Zn on Si's site next to interstitial Cu in diamond cubic Si (Fd-3m) (charge 0, spin 1/2, about Cs symmetry, nucleus: Cu with 1 Zn at 2.32 Å and 7 Si at 2.52 to 2.89 Å, part of the defect, 2.53 Å from the atom with the most spin) was studied in HSE, where its site spin magnetisation (Voronoi-cell integration) equals 0.056 electrons, its s contribution to the site's PAW-sphere spin magnetisation equals -0.003 electrons, its net p-electron spin within the atom's projector augmented-wave sphere equals 0.003 electrons and its d-orbital spin population in the atom's PAW sphere equals 0.049 electrons.